Calculated properties

Within HSE, a Si vacancy near the interface of SiO2 on relaxed Si0.25Ge0.75(001) (2.4 Å into the Si0.25Ge0.75 from interface 1, at a site bonded to 2 Ge + 2 Si) (remark: one site in one model; the defect moves or rebonds away from this site; includes a wider rearrangement of the stack; its rebonding leaves an atom further out short of a bond; not converged with the cell's size; this method missed its lab check) is found to have a (-2/-3) charge transition level above the VBM of Si0.25Ge0.75 of 0.77 eV, a (-2/-3) charge transition level below the CBM of Si0.25Ge0.75 of 0.06 eV, a defect level (-2/-3) above EV of a-SiO2 of 5.13 eV and a trap depth below the conduction band of amorphous SiO2, -2/-3 transition of 2.34 eV.